Within PET-OMat-S (machine-learned potential), Zn2GaAl2 in P2/m is found to have a lowest Γ-point phonon frequency excluding acoustic modes (imaginary reported as negative) of -67.11 cm⁻¹.
Within DFT (PBEsol), Ga3NP2 in P6_3mc is found to have a lowest Γ-point phonon frequency excluding acoustic modes (imaginary reported as negative) of 48.53 cm⁻¹.
B2AsN in P-4m2 (at 2 GPa) was studied in DFT (r2SCAN), where its lowest Γ-point phonon frequency excluding acoustic modes (imaginary reported as negative) equals 326.1 cm⁻¹.
β-V2O5 (biaxial ε_∥ = +2.4%, (001) plane) was studied in rVV10, where its lowest Γ-point phonon frequency excluding acoustic modes (imaginary reported as negative) equals 57.53 cm⁻¹.
Ga4P2AsSb in P-4m2 was studied in GFN1-xTB (tight binding), where its lowest Γ-point phonon frequency excluding acoustic modes (imaginary reported as negative) equals 40.29 cm⁻¹.
BeZn2Te3 in Cmc21 was studied in DFT (PBEsol), where its lowest Γ-point phonon frequency excluding acoustic modes (imaginary reported as negative) equals 46.12 cm⁻¹.
Hg3STe2 in Cmc2_1 was studied in Stillinger-Weber (force field), where its lowest Γ-point phonon frequency excluding acoustic modes (imaginary reported as negative) equals 41.73 cm⁻¹.
Within hybrid DFT (HSE06), CoAl2 in Fm-3m (in the unit cell of PtAl2) (remark: doubtful) is found to have a lowest Γ-point phonon frequency excluding acoustic modes (imaginary reported as negative) of 259.3 cm⁻¹.
A15 V3Pt in Pm-3n (+1.5% uniaxial strain along [110]) was studied in CHGNet 0.3.0 (machine-learned potential), where its lowest Γ-point phonon frequency excluding acoustic modes (imaginary reported as negative) equals -46.26 cm⁻¹.
NaYOsH6 in F-43m (at 8 GPa) was studied in DFT (PBEsol), where its lowest Γ-point phonon frequency excluding acoustic modes (imaginary reported as negative) equals 186.2 cm⁻¹, its mean clamped-ion dielectric constant equals 5.626, its polarization-averaged long-wavelength refractive index equals 2.372 and its extraordinary minus ordinary refractive index equals 0.000.
InGaZnO4 in R3m was studied in DFT (PBEsol), where its lowest Γ-point phonon frequency excluding acoustic modes (imaginary reported as negative) equals 86.72 cm⁻¹.
Cs2Sb2STe3 in P1 was studied in DFT (PBEsol), where its lowest Γ-point phonon frequency excluding acoustic modes (imaginary reported as negative) equals 22.11 cm⁻¹, its mean clamped-ion dielectric constant equals 7.793 and its polarization-averaged long-wavelength refractive index equals 2.792.
Within DFT (r2SCAN), RbBaSrO6Br in R3m is found to have a lowest Γ-point phonon frequency excluding acoustic modes (imaginary reported as negative) of 98.36 cm⁻¹, a mean clamped-ion dielectric constant of 3.242 and a polarization-averaged long-wavelength refractive index of 1.801.
W3Ru in Immm (in the unit cell of V3Ru) was studied in SevenNet-l3i5 (machine-learned potential), where its lowest Γ-point phonon frequency excluding acoustic modes (imaginary reported as negative) equals 61.99 cm⁻¹.
TaMo2 in P4/mmm was studied in EAM (force field), where its lowest Γ-point phonon frequency excluding acoustic modes (imaginary reported as negative) equals 83.97 cm⁻¹.
PbSn4SeTe4 in I4mm (+1% biaxial strain in the (100) plane) was studied in DFT (PBEsol), where its lowest Γ-point phonon frequency excluding acoustic modes (imaginary reported as negative) equals -63.76 cm⁻¹.